HSE06 gives HfTiAg intermetallic (No. 129) a volume per atom of 18.9 Å³ per atom.
PBEsol gives HT-TiPtGe (Pnma) a volume per atom of 15.3 Å³ per atom.